At the PBE0+D3(BJ)-ATM level, the (11-20) surface of rhombohedral ScCdInO4 (space group R3m, No. 160) (d_slab = 8.5 Å) shows a theoretical bandgap of 3.85 eV.

When SnS2 (P-3m1) is measured, the ionisation energy is 6.44 eV (single crystal, 300 K, slight surface contamination, possible band bending, XPS). According to rSCAN, a sheet of 4H-SnS2 (space group P63mc) (2 layers) has an E_vac − E_VBM of 7.12 eV.

According to HSE06@PBE, the (010) surface of ZnAs (space group Pbca) (3.7 Å film) has a theoretical smallest valence-to-conduction band gap at the same k-point of 1.914 eV.

According to DFT-LDA, YScN2 (space group P3m1) has a lattice constant a of 3.277 Å and a c-axis lattice parameter of 16.05 Å.

At the DFT-LDA level, Sn substituting for In (site 2 of 2) in In2ScGaO6 (space group R3) (1 in 8) shows a theoretical largest energy gap near the Fermi level of 2.130 eV and a theoretical occupied-unoccupied gap of 0.000 eV.

At the r²SCAN level, a neutral Ta_Si center (next to 4 Mo, 5 Si and 1 Ta) in orthorhombic TaWMo2Si8 (space group Pmmm, No. 47) (24-atom supercell, elemental reference states) shows an energy of formation of 2.29 eV.

According to revPBE, the (010) surface of monoclinic ordered Sn0.5Ge0.5Te (space group Cm, No. 8) (d_slab = 10.7 Å) has a theoretical smallest valence-to-conduction band gap at the same k-point of 0.758 eV.

According to GGA-PBE, Cu6AlSn (space group Pmm2) has a theoretical bandgap of 0.00 eV.

According to GGA-PBE, a neutral Mo_Zr center (site 1 of 2) in rhombohedral Zr4MoC5 (space group R-3m, No. 166) (cell size N_atoms = 30) has a density of electronic states g(E) within roughly 0.4 eV on either side of the Fermi level of 0.292 states/eV per atom.

At the revPBE level, an isolated sheet of hexagonal GaS (space group P-6m2, No. 187) (layer number N = 1) shows a CBM effective mass of 0.52 m0.

At the GGA-PBE level, trigonal MnFeTe2 (space group P-3m1, No. 164) shows a ΔH_f of 0.00 eV atom⁻¹.

At the r2SCAN+D3(BJ) level, an isolated sheet of rhombohedral Ga3P3H2 (space group R3m, No. 160) (2L) (remark: doubtful) shows an E_vac − E_VBM of 2.69 eV.

According to GGA-PBEsol, rhombohedral ordered PbSe0.5Te0.5 (space group R-3m, No. 166) has an atomic volume of 30.6 A^3/atom.

According to GGA-PBE, the (110) surface of B2 RuZr (space group Pm-3m, No. 221) (d_slab = 13.7 Å) (remark: doubtful: it includes the strain energy of another functional's geometry) has a γ_surf of 2.04 J/m^2.

At the GGA-PBE level, an isolated sheet of Zn3Si2GeCl18 shows a ⟨d_NN⟩ of 2.297 Å, a vertical distance between the top and bottom atoms of 2.730 Å, a lattice constant a of 10.63 Å, a mean bond length at the Ge site for 6-fold coordination of 2.335 Å and a mean bond length at the Si site for 6-fold coordination of 2.240 Å.

When undoped Al2O3 (phase not stated) is measured, the band gap is 8.85 eV (perpendicular orientation). At the WC level, a Ge_Al center (site 2 of 3) in rhombohedral Al2O3 (space group R-3, No. 148) (25% Ge substitution) shows a theoretical largest energy gap near the Fermi level of 3.257 eV and a theoretical occupied-unoccupied gap of 0.000 eV.

According to GGA-PBE, Bi substituting for Mo in 2H-MoS2 (space group P63/mmc) (under +1% of biaxial strain in the (0001) plane, 1 in 8) has a maximum local spin moment of 0.222 μB.

At the GGA-PBEsol level, a Pb_Ga center in full-Heusler Co2ZrGa (substitution level 1/8) shows a density of electronic states g(E) within roughly 0.4 eV on either side of the Fermi level of 0.591 states/eV per atom, a spin polarization near E_F of 29.77 %, a cell spin magnetic moment of 8.929 μB and a maximum local spin moment of 0.695 μB.

According to GGA-PBEsol, an Ag_Mg center in tetragonal Mg2Al5 (space group I4/mmm, No. 139) (substitution level 1/10) has a density of electronic states g(E) within roughly 0.4 eV on either side of the Fermi level of 0.370 states/eV per atom.

At the PET-OMat-S+D3(BJ) (machine-learned potential) level, an isolated sheet of rhombohedral ordered GaTe0.5Se0.5 (space group R3m, No. 160) (layer number N = 1) shows a cleavage energy of 0.30 J/m^2.

According to RPBE, the (110) surface of tetragonal NiZn (d_slab = 7.5 Å) has a density of electronic states g(E) within roughly 0.2 eV on either side of the Fermi level of 0.488 states/eV per atom.

At the WC level, the (010) surface of SnGeSi4 (space group Cm) (8.0 Å film, hydrogen-capped) shows an E_vac − E_VBM of 4.65 eV.

According to r²SCAN, a Ge_N center (site 1 of 3) in orthorhombic In2Al2N3P (space group Pmm2, No. 25) (16.7% Ge substitution) has a lattice constant a of 3.474 Å, a lattice constant b of 3.624 Å, a c-axis lattice parameter of 10.41 Å, a mean dopant–neighbour distance over the 4 closest atoms of 2.394 Å and a lattice volume change on a per-atom basis of 9.879 %.

At the GGA-PBE level, a Sb_Si center (next to 1 Co and 3 Ni) in trigonal Co2NiSi6 (space group P-3m1, No. 164) (substitution level 1/24) shows a density of electronic states g(E) within roughly 0.4 eV on either side of the Fermi level of 0.223 states/eV per atom.